Simulation summary

With optPBE-vdW, we obtain for Ru4PtNi [Cm, no. 8] (Cm atomic arrangement with 50% mixed pairs) (remark: doubtful: it includes the strain energy of another functional's geometry) an energy relative to the Amm2 order of 1.002 meV/atom.
With BEEF-vdW, we obtain for CaY2Au2AgIn3 [Imm2, no. 44] (remark: doubtful: it includes the strain energy of another functional's geometry) an energy relative to the Amm2 order of -1.868 meV/atom.
Calculations on WMoRuCo5 [C2, no. 5] with HSE (remark: doubtful: it includes the strain energy of another functional's geometry) yield an energy relative to the Amm2 order of -1.799 meV/atom.
With BEEF-vdW, we obtain for Mn2Ga2AlIn [Cm] (remark: doubtful: it includes the strain energy of another functional's geometry) an energy relative to the Amm2 order of 2.514 meV/atom.
Calculations on CdHg3S2TeSe [Imm2, no. 44] (Imm2 atomic arrangement with 100% mixed pairs) with HSE (remark: doubtful: it includes the strain energy of another functional's geometry) yield an energy relative to the Amm2 order of -10.07 meV/atom.
Calculations on Mg2ZnAl [P2_1/m, no. 11] (P21/m atomic arrangement with 100% mixed pairs) with MACE-MPA-0 (machine-learned potential) yield an energy relative to the Amm2 order of 1.056 meV/atom.
With HSE12, we obtain for ordered Sn0.25Ge0.125Si0.625 [Imm2, no. 44] (remark: doubtful: it includes the strain energy of another functional's geometry) an energy relative to the Amm2 order of 11.82 meV/atom.
With r²SCAN, we obtain for TaV3Ir2Co4 [Pmc2_1, no. 26] (remark: doubtful: the cells may differ in a second way, such as a distortion that only some of them made, so their differences needn't come from the stated change) an energy relative to the Amm2 order of -13.00 meV/atom.